Computed values

Task: estimate the r2SCAN result for fcc Ir(100) under a thin melt-quenched SiO2 layer (layer of 38 atoms per nm², mean of 2 samples, 118 Å² surface cell) (remark: a learned potential made the layer).
Answer: mean Ir-O bond length between added atoms and the substrate 2.08 Å and mean Ir-Si bond length between added atoms and the substrate 2.51 Å